Calculated properties

PbCuTe2 (space group P4/mmm, tetragonal) | DFT-LDA | density of states within about 0.2 eV of the Fermi level 0.628 states/eV per atom
PdInSn2 (space group P-3m1, trigonal) | AM05 | density of states within about 0.2 eV of the Fermi level 0.406 states/eV per atom | mean Fermi velocity 7.335 10⁵ m/s
CsCl-type LiAu (space group Pm-3m), +1.5% shear strain between [001] and [110] | AM05 | density of states within about 0.2 eV of the Fermi level 0.249 states/eV per atom | energy relative to the unstrained cell 0.558 meV/atom | shear stress 0.772 GPa
LaY4P5 (space group R-3m, rhombohedral) | r2SCAN meta-GGA | density of states within about 0.2 eV of the Fermi level 0.072 states/eV per atom
Hg2MoO4 (mercurous molybdate) (space group I4/mmm, tetragonal) | r2SCAN meta-GGA | density of states within about 0.2 eV of the Fermi level 0.382 states/eV per atom
CrWCN (space group R3m, rhombohedral) | AM05 | density of states within about 0.2 eV of the Fermi level 0.275 states/eV per atom | mean Fermi velocity 3.875 10⁵ m/s | spin polarisation near the Fermi level -65.21 % | largest spin moment on one atom 1.181 μB
YZn3 (space group Fm-3m, cubic), at 3 GPa | optB88-vdW | density of states within about 0.2 eV of the Fermi level 0.280 states/eV per atom | mean Fermi velocity 8.858 10⁵ m/s
FeCoPtNi (space group Pmmm, orthorhombic), -1.6% biaxial strain in the (010) plane | DFT-LDA | density of states within about 0.2 eV of the Fermi level 0.772 states/eV per atom | mean Fermi velocity 3.600 10⁵ m/s | spin polarisation near the Fermi level -32.92 % | largest spin moment on one atom 2.728 μB